Computed values

crystal, space group, method, net moment [μB/atom]
ScNi₂B₂C, "I4/mmm, tetragonal", r2SCAN meta-GGA, 0.0